Calculated properties

Q: What does PBE0-D3(BJ)//ωB97X-D3(BJ) give for gaseous MoCl2(CO)2 (name: dicarbonyldichloromolybdenum) (remark: the singlet is spin-contaminated, so the true gap is probably about twice this)?
A: The ΔE(triplet → singlet) excluding zero-point energy is 0.21 eV.

Q: What does r²SCAN-D4//ωB97X-D3(BJ) give for gaseous ReOBr (name: bromooxorhenium) (remark: the singlet is spin-contaminated, so the true gap is probably about twice this)?
A: The ΔE(triplet → singlet) excluding zero-point energy is 0.25 eV.

Task: estimate the B2GP-PLYP-D3(BJ)//ωB97X-D3(BJ) result for gaseous Ni(allyl)⁻ (triplet, anion of: (allyl)nickel) (remark: the singlet is spin-contaminated, so the true gap is probably about twice this).
Answer: ΔE(triplet → singlet) excluding zero-point energy 0.18 eV

Q: What does r²SCAN-D4//ωB97X-D3(BJ) give for gaseous NiMe⁻ (triplet, anion of: methylnickel) (remark: the singlet is spin-contaminated, so the true gap is probably about twice this; a ground state's spin is unsure)?
A: The ΔE(triplet → singlet) excluding zero-point energy is 0.12 eV.